{"compound": "PbBrF", "space_group": "Pnma", "method": "HSEsol", "ΔHf [eV atom⁻¹]": -1.71}
{"compound": "cubic perovskite PbGeO3", "method": "r²SCAN", "ΔHf [eV atom⁻¹]": -1.47}
{"compound": "Si4BiAs5", "space_group": "Cm", "method": "r2SCAN+rVV10", "ΔHf [eV atom⁻¹]": -0.05}
{"compound": "Nb2TiBr6", "space_group": "P1", "method": "r2SCAN+D4", "ΔHf [eV atom⁻¹]": -1.13}
{"compound": "CaLaY3Si3O13", "space_group": "P63", "method": "r²SCAN", "ΔHf [eV atom⁻¹]": -3.57}
{"compound": "VCoO3", "space_group": "Cc", "method": "r2SCAN+U", "ΔHf [eV atom⁻¹]": -1.96}
{"compound": "LuLiK2P2", "space_group": "P-4m2", "method": "r2SCANh", "ΔHf [eV atom⁻¹]": -0.97}
{"compound": "AlBiBaS4", "space_group": "P21/c", "method": "r2SCAN+rVV10", "ΔHf [eV atom⁻¹]": -1.36}
{"compound": "ordered K0.5Na0.5MoF3", "space_group": "I4/mmm", "method": "r2SCAN+U", "ΔHf [eV atom⁻¹]": -2.34}
{"compound": "LuSi", "space_group": "Pnma", "method": "r²SCAN", "ΔHf [eV atom⁻¹]": -0.85}
{"compound": "Cr3BeO6", "space_group": "Pmn21", "method": "r2SCAN+U", "ΔHf [eV atom⁻¹]": -2.42}
{"compound": "Al3W2Ta3B", "space_group": "P63/mcm", "method": "GGA-PBE", "ΔHf [eV atom⁻¹]": -0.33}
{"compound": "Sn3Al3Yb2", "space_group": "Cmmm", "method": "r²SCAN", "ΔHf [eV atom⁻¹]": -0.36}
{"compound": "ReLaBa2O6", "space_group": "P-1", "method": "r²SCAN", "ΔHf [eV atom⁻¹]": -2.82}
{"compound": "MnSbO4", "space_group": "I41md", "method": "r2SCAN+rVV10", "ΔHf [eV atom⁻¹]": -1.85}
{"compound": "KNa3Cl4", "space_group": "Pm-3m", "method": "r2SCAN0", "ΔHf [eV atom⁻¹]": -2.11}